DFT results

low-density a-InGaZnO4 model with ρ = 4.75 g·cm⁻³, Zn atom (with a share of the trapped electrons; neighbours O at 1.96 and 1.97 Å; nearest metal Ga at 2.40 Å; 4.02 Å from the defect) at an O vacancy holding one H (charge -1; as H on metal; the missing O was bonded to 1 Ga and 3 Zn; nearest metals Ga at 1.7 Å, Zn at 1.8 Å, Zn at 2.1 Å, Ga at 3.7 Å and In at 3.7 Å) | DFT-r2SCAN (remark: not checked against measurements; a learned potential made the glass; it may ionize in a larger cell; metals trap two of the electrons, and in HSE06 such forms are almost never as stable as charge +1; without the cell's charged background, about 0.2 eV higher per unit of positive charge; with the core hole its sign may differ) | initial-state zinc 1s core-electron binding energy minus its mean value in the film without defects: 0.34 eV | initial-state Zn 1s core-level binding energy shift relative to the same atom in the defect-free structure: -0.22 eV
low quartz (silicon dioxide), C-Ge pair (C_{O}–Ge_{Si}), charge 0, spin 1, about C1 symmetry, nucleus: O with 2 Si at 1.61 Å, 3.22 Å from the atom with the most spin | PBEsol on HSE06 geometries | isotropic ¹⁷O hyperfine constant A_iso: -3.38 MHz | anisotropic ¹⁷O hyperfine coupling constant b (A∥ = a + 2b): -1.04 MHz | ¹⁷O quadrupole coupling constant: -5.17 MHz | spin-up minus spin-down electron count in the atom's Voronoi cell: 0.017 electrons